{"compound": "CsPbBr₃", "space_group": "Cmcm, #63", "system": "(010) biaxial strain, ε = +1.2%", "method": "DFT (PBEsol)", "lowest optical phonon frequency at Γ (imaginary shown as negative) [cm^-1]": 24.30, "direction-averaged optical dielectric constant": 4.300, "n∞ (orientational average)": 2.074}
{"compound": "Ba₃Br₂Cl₄", "space_group": "Amm2, #38", "method": "DFT-LDA", "me* [m_e]": 0.58}
{"compound": "ZrCuGe", "space_group": "P63/mmc", "method": "r2SCAN meta-GGA", "remark": "without LO-TO splitting", "maximum zone-center phonon frequency (no LO-TO splitting) [cm^-1]": 276}
{"compound": "Y₆WO₁₂", "space_group": "R-3, #148", "system": "uniaxial [0001] strain of -1.2%", "method": "DD-RSH-CAM", "calculated bandgap energy [eV]": 6.0}